[r2SCAN-D4//ωB97X-D3(BJ)] homogeneous gas-phase protolytic reaction between Nb(CH₃)₃Cl₂ and N₂H₄ producing Nb(NH₂NH)(CH₃)₃Cl and HCl (remark: the same calculation in ωB97M-V missed its lab check on activation energies; a lower saddle may exist; a far lower saddle may exist): H(TS) − H(separated reactants) at 298 K on the singlet (S = 0) surface = 17.1 kJ mol⁻¹
[harmonic transition-state theory on RPBE//rev-vdW-DF2] CC(O)O* → CO₂* + C* on O-precovered Ru(101̄5) (14.8 O/nm²), supercell area of 1.35 nm² (remark: the surface itself rearranges; the layer rearranges into a higher form than its reference, and a lower one may exist; the search may have missed a lower arrangement of the layer): log10 of the reverse reaction rate per site in s⁻¹ at unit coverages and 300 °C = -6.9
[LAK on r2SCAN geometries] amorphous In-Ga oxide (In:Ga = 3:1), O atom (bonded to 3 In and 1 Ga; 2.85 Å from the defect) at an O vacancy (charge +2; the missing O was bonded to 4 In; nearest metals In at 2.5 Å, In at 2.6 Å, In at 2.7 Å, In at 2.8 Å and Ga at 2.9 Å) (remark: such values missed their lab check; a learned potential made the glass; the sign means little, as η is near 1): ¹⁷O NMR quadrupolar coupling parameter C_Q = 2.71 MHz
[dielectric-dependent r2SCAN hybrid on r2SCAN geometries] GaN (space group P6₃mc, No. 186), Li interstitial at a perfect basal screw dislocation, Burgers vector 1/3⟨11-20⟩, line along ⟨11-20⟩, core structure: shuffle set, in the middle of a six-membered ring, one defect per 12.7 Å of line (remark: the same calculation in r2SCAN missed its lab check in Si): binding energy to the dislocation in charge state +1 (positive = attractive) = 0.19 eV
[HSE06 on r2SCAN+rVV10 geometries] layered hexagonal (held flat) AlN with Ca on 8.33% of the cation sites and Zr on 8.33% of the cation sites, clamped to the wurtzite phase's (0001) plane at 0% biaxial strain, one quasi-random Al40Ca4Zr4N48 cell (remark: this method missed its lab check): calculated bandgap (counting any defect levels) = 2.64 eV
[DD-PBE0 on HSE06 geometries] AlN, Zr_{Al}–B_{Al} complex, spin-1/2 center with charge 0 and roughly C1 symmetry: integrated spin density summed over all Al sites = 0.18 electrons, integrated spin density summed over all B sites = 0.02 electrons, integrated spin density summed over all N sites = 0.24 electrons, integrated spin density summed over all Zr sites = 0.57 electrons
[r2SCAN molecular dynamics] Mo(110) without adsorbates, one impact of a neutral 25 eV Ar atom, at normal incidence, aiming point 0.1 Å from the highest Mo atom, line of incidence 0.10 Å from surface Mo and 1.47 Å from Mo at a depth of 2.1 Å, substrate at 0 K, depths relative to the highest substrate atom, positive into the substrate (remark: one trajectory, not a mean): E_kin of the slab at 41.7 fs = 14.60 eV, E_kin of the slab at 53.7 fs = 9.70 eV, E_kin of the slab at 65.3 fs = 10.60 eV, E_kin of the slab at 76.8 fs = 8.35 eV, E_kin of the slab at 120.3 fs = 4.01 eV, E_kin of the slab at 330.8 fs = 4.73 eV
[PBEsol on r2SCAN+rVV10 geometries] a shorted capacitor of polar (Pca21) Hf0.5Zr0.5O2 (001) between Ti-ended TiN(111) electrodes, 8 cation planes thick, ordered alloy, at +1% biaxial strain, rock-salt TiN strained to fit the film, abrupt single-domain model, polarization counted from cubic fluorite (remark: the same calculation in r2SCAN+rVV10 missed its lab check; includes any change in the interface's bonding): switching-induced shift of the electron injection barrier (P away from minus toward the electrode) = 0.05 eV
[PW6B95-D3(BJ)//ωB97X-D3(BJ)] gas-phase protolysis Pt(CH3)2Cp(OH) + H2O → Pt(CH3)Cp(OH)2 + CH4 (remark: the same calculation in ωB97M-V missed its lab check on activation energies; part of the path wasn't followed, so the barrier may be higher): H(TS) − H(separated reactants) at 298 K on the singlet (S = 0) surface = 173.4 kJ mol⁻¹
[harmonic transition-state theory on RPBE//rev-vdW-DF2] the reaction SiH2Cl2* → SiHCl2* + H* on Ru/Si-terminated CsCl-type RuSi(110) precovered with 7.2 Cl per nm², 0.97 nm² cell (remark: the layer rearranges into a higher form than its reference, and a lower one may exist; an adsorbed state may be short-lived; the surface itself rearranges): log10 of the reverse reaction rate per site in s⁻¹ at unit coverages and 300 °C = 11.9
[DD-r2SCAN] α-Al₂O₃ (space group R3̄c, No. 167), Tc_{Al} center, net spin moment: 2 μB for charge 0, 1 μB for charge -1 (remark: such values missed their lab check): relaxation energy in charge state 0, from the equilibrium geometry of charge state -1 = 1.14 eV, Huang–Rhys factor in charge state 0, starting from the geometry of charge state -1 = 13, effective vibrational energy ħΩ of the charge 0 state along the 0/-1 configuration coordinate = 78 meV, relaxation energy in charge state -1, from the equilibrium geometry of charge state 0 = 1.14 eV, Huang–Rhys factor in charge state -1, starting from the geometry of charge state 0 = 13, effective vibrational energy ħΩ of the charge -1 state along the 0/-1 configuration coordinate = 76 meV
[ωB97M-V//r2SCAN+rVV10] EtSH adsorbed on diamond(111), with one H on each top C atom, coverage 1.14 per nm², intact (remark: not checked against measurements): energy of adsorption, negative when adsorption is favorable = -0.36 eV
[LDA] rutile-type TiO₂ with 1 substitutional Nd on the Ti sublattice and 1 interstitial H per 16-formula-unit cell, lowest in energy of the configurations sampled, zero-stress P1 structure, undistorted rutile axes a ≤ b, monodomain at 0 K with strain held fixed (remark: the same calculation in r2SCAN+rVV10 missed its lab check; the rutile cell is partly reconstructed; the rutile cell can't hold a distortion that may lower it; the cell is polar, so this may be a frozen ferroelectric's response; undoped rutile TiO2 comes out much too soft): min. principal dielectric constant (static) = 100, intermediate principal value of the static permittivity tensor = 139, ε_static (largest eigenvalue) = 201
[rev-vdW-DF2//r2SCAN+rVV10] BaF₂ (111) surface, reaction Ba* + 2 F* + 2 Si(CH3)3(OCH3)(g) → Ba vacancy + Ba(OCH3)2(g) + 2 SiF(CH3)3(g) at a top Ba atom (originally bonded to 7 F), 1.48 nm² supercell (remark: r2SCAN+rVV10 missed its lab check on which materials etch): overall reaction energy per removed atom = 5.96 eV
[r2SCAN] Ni at the coincidence interface of Ir(111) with β-Si3N4(0001), substituting on the most open Ir site, one solute atom per 1.60 nm², matched at 25:3 surface cells, rotated by 30°, Si3N4 strained by 3.2% and 3.2% (remark: not checked against measurements; an idealized interface, with no sites tried inside the Si3N4): solute binding energy relative to a substitutional site in bulk Ir, negative if bound = -0.46 eV
[r2SCAN on HSE06 geometries] ZnGaInO₄ (space group P2/m, No. 10), Nᵢ center, Ga and Zn ordered in rows, charge 0, spin 1/2, about Cs symmetry, nucleus: In with 6 O at 2.11 to 2.26 Å, 2.93 Å from the atom with the most spin, mean of 2 alike (remark: the isotropic part lacks core polarization): isotropic hyperfine coupling constant a_iso for ¹¹⁵In = 151 MHz, ¹¹⁵In dipolar hyperfine coupling T (A∥ = A_iso + 2T) = 8.09 MHz
[B3LYP-D4/C-PCM] intermediate IM2 in the attack of H₃PO₄ on Si(OH)₂F-OSi(OH)₃ (a molecular model of SiO₂) leading to Si–O cleavage in water, no further explicit waters, etchant at 1 mol/L, associative path; at this point: adduct: Si(central)–O(leaving) bond length = 2.045 Å
[harmonic transition-state theory on optB88-vdW//rev-vdW-DF2] reaction Rh(EtCp)* → Rh* + (EtCp)* on Rh(211) (remark: the same calculation in rev-vdW-DF2 missed its lab check on barriers; an adsorbate's ring lies on the surface, and has nearly left its metal; an earlier saddle may be higher): log10 k_f(200 °C) in s⁻¹ = 7.0, log10 k_f(300 °C) in s⁻¹ = 8.0, log10 k_f(400 °C) in s⁻¹ = 8.7
[G0W0@ωB97X-D3(BJ)//ωB97X-D3(BJ)] gaseous Cu(OH)2, name: dihydroxocopper (remark: not checked against measurements): binding energy of occupied level 1, counted from the highest, with levels of like energy grouped = 10.8 eV, binding energy of occupied level 2, counted from the highest, with levels of like energy grouped = 11.0 eV, binding energy of occupied level 3, counted from the highest, with levels of like energy grouped = 11.2 eV, binding energy of occupied level 4, counted from the highest, with levels of like energy grouped = 11.3 eV, binding energy of occupied level 5, counted from the highest, with levels of like energy grouped = 12.0 eV, binding energy of occupied level 6, counted from the highest, with levels of like energy grouped = 12.1 eV
[r2SCAN] h-BN, Va_{B}–O_{N} complex, expt. lattice, q = -1, C2v: interatomic distance d_O–B from the defect O, averaged over 2 adjacent B atoms = 1.369 Å, total magnetic moment (spin contribution) = 1 Bohr magnetons
[HSE06] regular C–O bond in the interfacial region of SiO₂ on 4H-SiC(11̄00), 0.4 Å into the amorphous SiO2 from interface 1, total charge 0, reaction: C-O + H2O → C-OH + H-O (remark: one path at one site in one model; may include a change elsewhere in the stack; more than one step, with one saddle converged; the products have a lower arrangement; not checked against measurements): reverse reaction barrier = 1.56 eV
[ωB97M-V/SMD//B3LYP-D4] the aqueous cleavage of the Si-Si bond of SiH2-Si on an edge of a ten-atom cage cut from silicon and capped with H, as on a (100) face (a cluster model of silicon) by acid hydrolysis with H3O⁺, 3 further explicit waters, etchant at 1 mol/L, direct path with no adduct (remark: this method missed its lab check; probably too high, as the hydronium must stay beside the bond): ΔG‡ at 25 °C (maximum rise in G from the reactants or any prior minimum) = 170.2 kJ mol⁻¹, log10 of the pseudo-first-order Eyring rate constant per bond in s⁻¹ at 25 °C and 1 mol/L etchant = -17.0, dilute-limit log k at 25 °C (k = second-order Eyring rate constant per bond in M⁻¹ s⁻¹) = -17.0
[G0W0@ωB97X-D3(BJ)//ωB97X-D3(BJ)] gaseous Ru(OH)2, name: dihydroxoruthenium (remark: not checked against measurements): binding energy of occupied level 7, counted from the highest, with levels of like energy grouped = 11.4 eV, binding energy of occupied level 8, counted from the highest, with levels of like energy grouped = 11.6 eV, binding energy of occupied level 9, counted from the highest, with levels of like energy grouped = 11.9 eV, binding energy of occupied level 10, counted from the highest, with levels of like energy grouped = 12.1 eV, binding energy of occupied level 11, counted from the highest, with levels of like energy grouped = 12.5 eV, binding energy of occupied level 12, counted from the highest, with levels of like energy grouped = 13.1 eV
[harmonic transition-state theory on r2SCAN+rVV10//rev-vdW-DF2] Si₂Cl₆(ads) → SiCl₂SiCl₃(ads) + Cl(ads) on Si-terminated IrSi(011), axes b < a < c, at an P precoverage of 10.2 nm⁻², supercell area of 1.57 nm² (remark: the same calculation in rev-vdW-DF2 missed its lab check on clean surfaces' barriers; the surface itself rearranges; the layer rearranges into a higher form than its reference, and a lower one may exist; an adsorbed state may be short-lived; the saddle has no imaginary mode on a rigid slab; DFT didn't follow the whole path): log10 of the reverse reaction rate per site in s⁻¹ at unit coverages and 300 °C = 8.7
[RPBE//rev-vdW-DF2] reaction Ti(C6H6)2* → Ti(cyclo[CCHCHCHCHCH])(C6H6)* + H* on Si/Ti-terminated C54-TiSi2(131) (axes a < b < c) (remark: this method puts whole depositions too far uphill): Δ_rE for separately adsorbed species = -0.92 eV
[RPBE//r2SCAN+rVV10] bare (001) face of GaAs with the β-type centered (4×4) reconstruction, reaction NH2N(CH3)2(g) → NH2* + N(CH3)2* (dissociative adsorption) at the two atoms of one dimer (bare As and bare As), site: central dimer of a block, cell area: 1.28 nm² (remark: not checked against measurements; other bonds change too): product energy referenced to the separated reactants = 0.84 eV
[r2SCAN + one-dimensional multiphonon theory with HSE06 coupling] wurtzite ZnO (space group P63mc), Te on O's site, net spin 0 μB at charge +6 and 1 μB at charge +5 (remark: the same atoms are lower as another defect; it has rearranged away from the named sites; one charge is never the lowest (negative U); an unsure charge correction; one vibration describes it poorly; from an extrapolated curve; other routes probably dominate; such values missed their lab check badly, and real capture can be far faster): electron capture cross-section σ_n at 300 K via direct multiphonon emission, defect charge q = +6 before capture = 8.6e-20 cm²
[r2SCAN] N_O with added H near the a-SiO₂/a-InGaZnO₄ interface, in the amorphous InGaZnO₄, 6.3 Å away from interface 2 (remark: one site in one model; includes a wider rearrangement of the stack; an unsure charge correction; the passivant doesn't stay bonded at the defect; not checked against measurements): E_bind of H (isolated-atom reference, positive = stable against loss of the atom), same charge +3 with and without the atom = 3.37 eV
[r2SCAN on HSE06 geometries] 4H-SiC, fluorine interstitial defect next to silicon-site vanadium, 4H polytype, charge -2, spin 1, on the hexagonal site of Si, about Cs symmetry, nucleus: V with 1 F at 1.92 Å and 4 C at 2.03 to 2.09 Å, part of the defect and with the most spin: Voronoi atomic spin population ρ = 1.796 electrons
[LDA on r2SCAN+rVV10 geometries] free-standing (100) slab of antipolar orthorhombic (Pbca) Hf₀.₅Zr₀.₅O₂ with 6 cation layers, hkl relative to a 10.0 Å × 5.2 Å × 5.1 Å cell, alternating Hf and Zr cation planes, each surface covered with 2 HCl per 27 Å² cell (remark: not checked against measurements; sensitive to the arrangement of H): magnitude of the vacuum potential step across the slab = 0.00 eV
[ωB97M-V/SMD//B3LYP-D4] the second transition state in the aqueous cleavage of the Si-O bond of SiF3-OSiH3 (a cluster model of SiO2) by acid hydrolysis with H3O⁺, 1 further explicit water, etchant at 1 mol/L, associative path; at this point: 2 H transfers: Si-O WBO (bond to leaving group) = 0.51, central Si atomic charge (IAO) = 2.08 e, IAO partial charge of the leaving oxygen atom = -0.83 e
[HSE06 on r2SCAN geometries] a-In–Ga–Zn–O with cation ratio In:Ga:Zn = 2:1:3, O atom (bonded to 1 In and 3 Zn; 3.33 Å from the defect) at an O vacancy (charge 0; the missing O was bonded to 1 In, 1 Ga and 2 Zn; nearest metals Zn at 1.6 Å, Zn at 1.6 Å, In at 2.0 Å, Ga at 2.3 Å and Zn at 3.3 Å) (remark: such values missed their lab check; a learned potential made the glass): ¹⁷O NMR quadrupolar coupling parameter C_Q = 3.01 MHz